## gaseous GaF(C2H5)2
rev-vdW-DF2//r²SCAN+rVV10 results
remark: only r2SCAN+rVV10 has a lab check's verdict
dimerisation energy per dimer formed, with bound dimers negative: -1.52 eV

## gaseous In(NMe2)3
ωB97M-V//r²SCAN+rVV10 results
remark: only r2SCAN+rVV10 has a lab check's verdict
dimerisation energy per dimer formed, with bound dimers negative: -2.20 eV